AgPdZn<sub>3</sub> in No. 15, under 7.5 GPa by PET-OMAD-S (machine-learned potential) (remark: without LO-TO splitting) => highest optical phonon frequency at Γ 250 1/cm
Rb2InH5 in I4mm by HISS (remark: without LO-TO splitting) => highest optical phonon frequency at Γ 1661 1/cm
VZnAl2 in I-4m2 by PET-OMat-S (machine-learned potential) (remark: without LO-TO splitting) => highest optical phonon frequency at Γ 353 1/cm
In<sub>2</sub>Ba<sub>3</sub>O<sub>6</sub> in No. 139, (110) in-plane biaxial strain of -2% by PBEsol (remark: without LO-TO splitting) => highest optical phonon frequency at Γ 588 1/cm
Ag2Al2SSe3 in C2 by PBEsol (remark: without LO-TO splitting) => highest optical phonon frequency at Γ 411 1/cm
Zn<sub>4</sub>Ti<sub>3</sub>Hf in No. 139 by r2SCAN (remark: without LO-TO splitting) => highest optical phonon frequency at Γ 282 1/cm
BaSn2O3 in Imma by PBEsol (remark: without LO-TO splitting) => highest optical phonon frequency at Γ 571 1/cm
LiTeF<sub>6</sub> in No. 225 by PBEsol (remark: without LO-TO splitting) => highest optical phonon frequency at Γ 582 1/cm
Cu<sub>8</sub>TiZrSc<sub>2</sub> in No. 139 by PET-OMat-S (machine-learned potential) (remark: without LO-TO splitting) => highest optical phonon frequency at Γ 266 1/cm
Ga<sub>4</sub>C<sub>3</sub> in No. 166, (0001) in-plane biaxial strain of -1.6% by PBEsol (remark: without LO-TO splitting) => highest optical phonon frequency at Γ 677 1/cm
Al<sub>3</sub>LaMg<sub>4</sub> in No. 123 by PBEsol (remark: without LO-TO splitting) => highest optical phonon frequency at Γ 399 1/cm
Mo<sub>4</sub>WNb<sub>3</sub> in No. 123 by PBEsol (remark: without LO-TO splitting) => highest optical phonon frequency at Γ 259 1/cm
IrNb in No. 10 by HSE06 (remark: without LO-TO splitting) => highest optical phonon frequency at Γ 210 1/cm
AlTlLi<sub>2</sub>Se<sub>4</sub> in No. 82 by r2SCAN (remark: without LO-TO splitting) => highest optical phonon frequency at Γ 362 1/cm
chalcopyrite CdSiAs2 in I-42d, -1% biaxial strain in the (100) plane by PET-MAD-S 1.6 (machine-learned potential) (remark: without LO-TO splitting) => highest optical phonon frequency at Γ 386 1/cm
AlScCu<sub>2</sub>S<sub>3</sub>Se in No. 1 by PET-MAD-S 1.6 (machine-learned potential) (remark: without LO-TO splitting) => highest optical phonon frequency at Γ 427 1/cm